Relaxed structures from a DFT study of O on P's site at the In core of the 30° Shockley partial in InP (F-43m)

They can include metastable forms and reference structures, such as a clean host or a free molecule. Learned potentials proposed many of the starting structures, and made any amorphous part.

The defect in the dipole's cell (In288OP287, charge +1), relaxed in r2SCAN:
576
Lattice="22.3452 -20.4671 0.9988 21.172 20.4671 -0.9253 0 0 16.707" pbc="T T T"
P 13.005 9.791 -0.404
In 27.545 7.223 -0.262
P 27.514 9.776 -0.259
In 15.433 10.636 -0.276
In 29.908 10.639 -0.342
P 15.462 13.201 -0.252
P 17.896 6.389 -0.227
P 25.145 6.372 -0.198
In 20.316 7.227 -0.191
P 20.285 9.782 -0.206
In 22.698 10.628 -0.202
P 22.699 13.184 -0.161
In 17.89 14.041 -0.17
In 25.105 14.034 -0.197
In 25.223 3.818 -0.134
P 17.96 16.6 -0.075
P 25.129 16.59 -0.112
In 20.384 17.469 -0.054
In 15.862 0.443 0.035
In 22.943 0.412 0.026
P 13.523 -0.479 0.141
In 28.002 -2.984 0.239
In 13.55 -3.034 0.294
P 30.529 -7.227 0.393
P 32.984 -3.742 0.38
In 11.177 -6.566 0.485
In 32.949 -6.326 0.486
P 11.228 -4.051 0.496
P 8.74 -7.288 0.62
In 6.346 -3.009 0.741
In 35.424 -2.946 0.863
P 6.39 -0.445 0.875
In 4.055 0.466 0.997
P 42.946 -0.437 1.102
In 40.551 0.423 1.17
P 4.397 3.002 1.246
P 35.629 -0.419 1.301
In 6.852 3.832 1.306
P 6.917 6.389 1.421
In 35.92 3.885 1.528
P 9.975 -0.637 1.634
P 33.528 3.081 1.558
P 35.966 6.434 1.552
In 9.356 7.205 1.617
P 11.892 2.923 1.72
In 31.167 7.234 1.661
P 31.145 9.789 1.706
In 11.793 10.671 1.666
In 14.305 3.827 1.846
In 28.879 3.825 1.848
P 14.245 6.385 1.765
P 28.774 6.378 1.809
P 16.652 9.791 1.824
In 26.311 10.625 1.839
P 26.47 2.97 1.938
P 21.529 6.375 1.904
In 16.67 7.231 1.852
In 23.939 7.222 1.893
P 23.905 9.778 1.883
In 19.074 10.632 1.882
P 19.09 13.191 1.922
P 26.306 13.18 1.876
In 21.506 14.043 1.938
P 31.263 -0.466 1.986
P 19.191 2.976 1.955
In 21.604 3.821 1.971
P 21.562 16.602 2.032
In 23.974 17.467 2.004
P 24.181 -0.441 2.112
In 12.245 0.411 2.144
In 19.352 0.427 2.136
In 26.578 0.416 2.08
In 21.896 -16.623 2.237
P 16.951 -0.427 2.186
P 19.472 -17.48 2.267
P 21.99 -14.066 2.331
In 24.411 -13.215 2.339
In 21.997 -6.392 2.339
P 21.933 -3.837 2.263
In 17.105 -2.98 2.299
In 24.346 -2.993 2.271
In 33.513 0.641 2.317
In 17.196 -13.19 2.4
P 24.438 -10.656 2.37
P 17.201 -10.639 2.425
In 19.61 -9.793 2.376
In 26.861 -9.812 2.417
P 26.854 -7.252 2.386
P 19.585 -7.238 2.357
In 14.754 -6.406 2.447
P 14.71 -3.849 2.408
P 29.231 -3.845 2.36
In 31.65 -2.964 2.4
In 29.276 -6.403 2.463
In 9.963 -3.103 2.479
P 31.725 -10.686 2.561
In 12.375 -9.82 2.565
P 12.358 -7.272 2.607
P 34.162 -7.22 2.603
In 7.534 -6.439 2.717
In 36.598 -6.407 2.833
P 7.56 -3.888 2.779
In 7.82 0.428 2.806
P 36.662 -3.848 2.933
In 39.106 -3.015 3.024
P 2.964 -0.439 3.104
P 39.369 -0.464 3.247
In 0.574 0.434 3.164
In 36.982 0.364 3.366
P 8.128 2.929 3.38
P 37.091 2.953 3.569
In 10.588 3.725 3.746
In 32.38 3.963 3.717
P 10.581 6.309 3.729
In 34.78 7.273 3.657
P 32.358 6.492 3.765
In 12.999 7.213 3.835
P 13.004 9.787 3.774
In 29.937 10.636 3.81
P 30.045 2.954 3.943
In 27.567 7.228 3.907
P 27.533 9.783 3.911
In 15.43 10.636 3.906
P 15.454 13.199 3.936
P 15.532 2.972 3.972
In 17.962 3.819 4.03
In 25.247 3.819 4.026
P 17.891 6.377 3.953
P 25.164 6.374 3.973
In 20.312 7.222 3.989
P 20.288 9.78 3.972
In 22.703 10.631 3.977
P 22.715 13.191 4.015
In 17.88 14.039 4.014
In 25.125 14.048 3.981
In 30.124 0.375 4.113
P 22.84 2.971 4.06
P 17.941 16.598 4.121
P 25.189 16.611 4.064
In 20.362 17.462 4.131
P 27.736 -0.458 4.203
P 20.592 -0.435 4.21
In 15.665 0.427 4.237
In 22.987 0.419 4.195
P 23.103 -17.473 4.325
In 25.531 -16.615 4.337
In 20.725 -2.987 4.347
In 18.309 -16.627 4.393
P 25.619 -14.058 4.432
In 20.794 -13.208 4.428
P 23.207 -7.244 4.436
In 18.382 -6.391 4.449
P 18.323 -3.838 4.38
P 25.564 -3.85 4.38
In 27.982 -3.002 4.422
P 13.224 -0.435 4.369
P 18.385 -14.066 4.471
In 28.046 -13.212 4.5
P 20.811 -10.649 4.462
P 28.087 -10.65 4.517
In 16.005 -9.795 4.525
In 23.226 -9.802 4.457
P 15.978 -7.245 4.518
In 25.627 -6.406 4.463
P 32.989 -3.734 4.547
In 13.478 -2.986 4.475
P 13.605 -10.655 4.618
In 30.515 -9.801 4.63
P 30.531 -7.227 4.569
In 11.116 -6.36 4.669
In 32.951 -6.32 4.662
P 11.06 -3.769 4.688
P 8.74 -7.275 4.787
In 6.433 -3.004 4.911
In 35.452 -2.975 5.027
P 6.731 -0.443 5
In 4.285 0.426 5.139
In 33.595 0.661 5.12
P 42.874 -0.445 5.298
In 40.486 0.426 5.381
P 4.427 2.982 5.412
P 35.829 -0.472 5.495
In 6.871 3.815 5.464
P 6.926 6.378 5.585
In 35.948 3.905 5.667
P 35.982 6.45 5.733
P 33.558 3.121 5.815
In 9.359 7.204 5.786
In 11.792 10.673 5.842
P 11.84 2.888 5.926
P 14.23 6.362 5.946
In 31.145 7.293 5.872
P 31.136 9.833 5.898
In 14.275 3.796 6.034
In 28.831 3.826 6.02
P 28.769 6.383 5.992
In 16.658 7.218 6.028
P 16.648 9.78 6.002
In 26.32 10.612 6.013
P 19.21 2.979 6.129
P 26.438 2.965 6.129
In 21.627 3.82 6.146
P 21.539 6.375 6.079
In 23.951 7.215 6.066
P 23.911 9.771 6.058
In 19.071 10.626 6.057
P 19.093 13.185 6.096
P 26.304 13.167 6.057
In 21.508 14.043 6.109
P 31.483 -0.38 6.189
P 21.571 16.602 6.199
In 23.981 17.476 6.161
P 16.976 -0.433 6.283
P 24.165 -0.444 6.309
In 19.372 0.428 6.271
In 26.558 0.412 6.284
In 21.914 -16.616 6.429
P 19.502 -17.482 6.473
P 21.996 -14.059 6.511
In 24.411 -13.2 6.519
P 24.444 -10.643 6.548
P 19.584 -7.233 6.543
In 21.997 -6.392 6.522
P 14.714 -3.853 6.535
P 21.93 -3.837 6.45
P 29.261 -3.818 6.532
In 17.107 -2.985 6.455
In 24.342 -2.995 6.454
In 17.212 -13.181 6.571
P 17.206 -10.63 6.609
In 19.615 -9.788 6.556
In 26.867 -9.799 6.597
P 26.866 -7.238 6.563
In 14.761 -6.407 6.604
In 29.29 -6.382 6.637
In 31.68 -2.91 6.568
In 12.103 0.403 6.564
P 31.725 -10.687 6.737
In 12.38 -9.82 6.697
P 12.363 -7.274 6.696
P 34.159 -7.218 6.781
In 7.536 -6.47 6.903
In 9.927 -3.104 6.918
In 36.592 -6.401 7.023
P 7.531 -3.919 6.998
P 36.639 -3.839 7.139
In 39.08 -2.996 7.213
P 2.996 -0.428 7.194
In 7.678 0.446 7.232
In 0.6 0.436 7.285
P 39.292 -0.441 7.471
In 36.903 0.456 7.618
P 8.084 2.966 7.58
P 9.931 -0.63 7.742
P 37.092 3.011 7.752
In 34.771 7.298 7.827
In 10.558 3.746 7.941
In 32.367 3.941 7.913
P 10.572 6.325 7.908
P 32.361 6.48 7.945
In 12.995 7.219 8.012
P 13.004 9.793 7.951
In 29.923 10.617 8.015
P 15.561 2.978 8.142
P 30.023 3.002 8.127
P 17.899 6.389 8.126
In 27.565 7.21 8.096
P 20.288 9.781 8.147
P 27.524 9.765 8.097
In 15.432 10.636 8.083
In 22.702 10.626 8.149
P 15.461 13.201 8.114
In 30.209 0.455 8.233
In 17.977 3.837 8.196
In 25.254 3.815 8.229
P 25.159 6.369 8.16
In 20.319 7.226 8.16
P 22.702 13.182 8.191
In 17.889 14.042 8.186
In 25.108 14.031 8.154
P 25.131 16.587 8.24
P 22.842 2.969 8.251
P 17.958 16.602 8.283
In 20.383 17.47 8.302
P 20.548 -0.428 8.396
P 27.816 -0.434 8.358
In 15.862 0.444 8.388
In 22.954 0.415 8.383
P 23.116 -17.474 8.511
In 25.545 -16.617 8.504
In 20.709 -2.981 8.526
P 13.524 -0.479 8.494
In 18.326 -16.614 8.58
P 18.392 -14.056 8.649
P 25.624 -14.059 8.601
In 20.801 -13.202 8.608
P 20.82 -10.644 8.639
In 23.234 -9.796 8.636
P 23.219 -7.238 8.613
In 18.369 -6.384 8.628
In 25.637 -6.394 8.639
P 18.301 -3.828 8.56
P 25.583 -3.836 8.555
In 13.551 -3.034 8.647
In 28.002 -2.983 8.591
In 28.054 -13.224 8.669
P 28.088 -10.658 8.692
In 15.991 -9.784 8.701
P 15.96 -7.23 8.699
P 30.527 -7.229 8.747
P 32.967 -3.741 8.725
P 13.58 -10.618 8.795
In 30.514 -9.804 8.806
In 11.179 -6.568 8.836
In 32.945 -6.325 8.841
P 11.229 -4.053 8.849
P 8.746 -7.305 8.976
In 6.349 -3.013 9.091
In 35.399 -2.931 9.213
P 6.391 -0.448 9.228
In 4.057 0.467 9.351
P 42.944 -0.437 9.461
In 40.55 0.427 9.529
P 4.399 3.002 9.602
P 35.602 -0.388 9.666
In 6.853 3.833 9.661
In 35.946 3.916 9.85
P 6.918 6.39 9.776
P 35.976 6.459 9.902
P 9.976 -0.638 9.986
P 33.526 3.219 10.045
In 9.357 7.208 9.972
In 11.794 10.676 10.021
P 11.893 2.923 10.071
P 14.245 6.385 10.117
In 31.169 7.245 10.072
P 31.146 9.798 10.095
In 14.305 3.827 10.197
P 28.779 6.38 10.188
In 16.671 7.23 10.204
In 23.941 7.222 10.243
P 16.654 9.789 10.178
P 23.907 9.778 10.235
In 19.076 10.632 10.234
In 26.314 10.624 10.188
P 26.308 13.179 10.228
P 19.192 2.977 10.307
P 26.484 2.972 10.328
In 21.607 3.821 10.32
In 28.892 3.827 10.262
P 21.53 6.376 10.256
P 19.093 13.191 10.275
In 21.508 14.043 10.289
P 31.297 -0.437 10.386
In 26.599 0.416 10.435
P 21.565 16.602 10.384
In 23.977 17.467 10.355
P 16.951 -0.425 10.539
P 24.197 -0.437 10.469
In 12.245 0.412 10.496
In 19.352 0.428 10.488
In 21.906 -16.62 10.615
P 21.937 -3.833 10.618
In 24.352 -2.99 10.627
In 33.506 0.762 10.609
P 19.484 -17.479 10.673
P 21.994 -14.063 10.691
In 17.208 -13.177 10.743
In 24.414 -13.212 10.696
P 24.442 -10.652 10.727
In 19.616 -9.787 10.728
P 19.589 -7.232 10.712
P 26.859 -7.245 10.741
In 22.001 -6.388 10.694
P 29.24 -3.83 10.715
In 17.105 -2.979 10.653
P 17.207 -10.628 10.777
In 26.864 -9.806 10.772
In 14.755 -6.403 10.801
In 29.281 -6.392 10.815
P 14.711 -3.847 10.763
In 9.964 -3.103 10.831
In 31.662 -2.954 10.757
P 31.726 -10.682 10.917
In 12.376 -9.815 10.914
P 12.358 -7.268 10.962
P 34.161 -7.211 10.959
In 7.536 -6.441 11.066
P 7.562 -3.89 11.13
In 36.592 -6.384 11.19
In 7.822 0.428 11.158
P 36.642 -3.816 11.292
In 39.096 -3.009 11.376
P 2.967 -0.44 11.457
In 0.578 0.435 11.518
P 39.347 -0.455 11.601
In 36.965 0.376 11.734
P 8.131 2.929 11.732
P 37 2.961 11.954
In 34.78 7.292 12.003
In 10.591 3.726 12.099
P 10.583 6.311 12.082
P 13.006 9.789 12.127
P 32.379 6.464 12.188
In 13.001 7.214 12.188
In 29.927 10.656 12.176
P 15.53 2.972 12.323
In 32.46 3.933 12.269
P 17.89 6.376 12.305
P 25.155 6.379 12.33
In 20.31 7.222 12.339
In 27.555 7.239 12.268
P 20.288 9.78 12.323
P 27.527 9.792 12.269
In 15.43 10.64 12.256
In 22.702 10.632 12.327
P 15.454 13.206 12.283
In 25.126 14.05 12.33
P 22.828 2.97 12.416
P 30.105 2.962 12.376
In 17.959 3.819 12.38
In 25.229 3.824 12.387
P 22.716 13.192 12.367
In 17.882 14.042 12.365
P 25.19 16.612 12.415
In 22.982 0.419 12.543
In 30.14 0.383 12.518
P 17.941 16.601 12.468
In 20.363 17.462 12.481
P 20.588 -0.437 12.562
P 27.753 -0.45 12.566
In 15.663 0.427 12.59
P 23.114 -17.474 12.693
In 25.54 -16.613 12.696
P 18.322 -3.84 12.734
P 25.573 -3.844 12.736
In 20.724 -2.989 12.701
P 13.223 -0.434 12.722
In 18.257 -16.627 12.775
P 18.37 -14.069 12.825
P 25.622 -14.056 12.789
In 20.786 -13.212 12.785
P 20.807 -10.653 12.816
In 23.224 -9.802 12.812
P 23.21 -7.243 12.791
In 18.381 -6.394 12.803
In 25.631 -6.401 12.819
In 13.477 -2.984 12.829
In 27.993 -2.995 12.782
In 28.049 -13.208 12.856
P 28.089 -10.645 12.872
In 16.007 -9.796 12.878
P 15.978 -7.247 12.873
P 30.532 -7.218 12.924
P 32.981 -3.724 12.907
P 13.603 -10.644 12.973
In 30.517 -9.794 12.986
In 11.115 -6.357 13.023
In 32.951 -6.314 13.021
P 11.059 -3.767 13.043
P 8.736 -7.26 13.147
In 6.434 -3.002 13.261
In 35.423 -2.928 13.384
P 6.734 -0.441 13.352
In 4.288 0.426 13.492
In 33.566 0.915 13.463
P 42.871 -0.444 13.648
In 40.483 0.425 13.729
P 4.436 2.981 13.767
In 6.878 3.816 13.818
P 35.744 -0.396 13.852
P 6.929 6.379 13.938
In 35.745 3.853 14.032
O 33.576 3.239 14.14
P 35.914 6.398 14.087
In 9.362 7.206 14.14
In 31.135 7.312 14.245
In 11.795 10.674 14.194
P 11.841 2.888 14.279
P 14.231 6.362 14.299
P 28.759 6.396 14.35
P 31.131 9.845 14.261
In 14.275 3.797 14.387
In 28.805 3.841 14.395
P 21.529 6.375 14.432
In 16.658 7.218 14.38
In 23.938 7.221 14.418
P 16.649 9.78 14.351
P 23.904 9.776 14.412
In 19.072 10.626 14.409
In 26.309 10.622 14.367
P 19.094 13.186 14.446
P 26.3 13.175 14.412
P 19.197 2.976 14.481
P 26.423 2.967 14.484
In 21.61 3.821 14.496
In 21.509 14.043 14.461
P 21.572 16.602 14.549
In 23.982 17.476 14.513
P 16.972 -0.435 14.635
P 31.545 -0.295 14.584
In 19.367 0.426 14.623
In 26.537 0.413 14.631
P 24.151 -0.449 14.657
P 19.483 -17.483 14.828
In 21.902 -16.615 14.783
P 21.926 -3.845 14.804
In 17.105 -2.987 14.809
In 24.338 -3 14.808
P 21.991 -14.058 14.866
In 17.173 -13.229 14.925
In 24.41 -13.198 14.873
P 24.447 -10.639 14.902
In 19.595 -9.81 14.909
P 19.575 -7.251 14.896
P 26.878 -7.224 14.917
In 21.989 -6.402 14.875
P 14.712 -3.855 14.888
P 29.293 -3.781 14.89
In 31.722 -2.859 14.943
In 12.104 0.404 14.918
P 17.182 -10.668 14.963
In 26.871 -9.789 14.951
In 14.761 -6.409 14.958
In 29.304 -6.357 14.993
P 31.728 -10.685 15.089
In 12.376 -9.817 15.054
P 12.361 -7.272 15.051
P 34.161 -7.216 15.133
In 7.528 -6.455 15.258
In 9.927 -3.101 15.272
In 36.592 -6.389 15.365
P 7.529 -3.908 15.352
P 36.637 -3.824 15.471
P 2.997 -0.428 15.545
In 39.082 -2.996 15.562
In 0.601 0.434 15.634
In 7.679 0.446 15.586
P 39.291 -0.441 15.815
P 8.086 2.965 15.935
In 36.899 0.428 15.971
P 9.931 -0.628 16.097
P 36.984 2.994 16.075
In 32.489 3.836 16.078
P 32.386 6.392 16.246
In 34.764 7.298 16.194
In 10.559 3.745 16.296
P 10.574 6.324 16.261
P 30.088 3 16.423
In 12.997 7.218 16.365
P 15.559 2.977 16.497
In 30.161 0.451 16.587
P 22.82 2.966 16.599
In 17.973 3.837 16.552
P 20.539 -0.433 16.748
P 27.78 -0.437 16.703
P 23.119 -17.476 16.853
In 18.25 -16.623 16.902
In 25.548 -16.616 16.853
P 18.297 -3.834 16.913
P 25.582 -3.839 16.907
In 20.704 -2.986 16.878
P 18.368 -14.068 17.003
P 25.624 -14.059 16.952
In 20.784 -13.212 16.959
In 28.055 -13.223 17.021
P 20.81 -10.654 16.992
P 28.089 -10.657 17.045
In 23.226 -9.802 16.988
P 23.215 -7.244 16.965
In 18.365 -6.391 16.981
In 25.634 -6.397 16.992
In 15.988 -9.795 17.056
P 15.957 -7.24 17.052
P 13.575 -10.624 17.15
In 30.515 -9.803 17.158
